{"compound": "I/Pt(111) with 1.2 I atoms nm⁻² adsorbed on the originally clean surface", "system": "0.80 nm² surface cell", "method": "r2SCAN+rVV10", "remark": "from a provisional projection; r2SCAN+rVV10's magnetism here may be an artefact", "average I-Pt ICOHP for added I at an fcc hollow site bonded to 3 Pt [eV]": -1.86, "average ICOBI-derived bond order between an added I atom in an fcc hollow and its 3 bonded Pt neighbors": 0.31}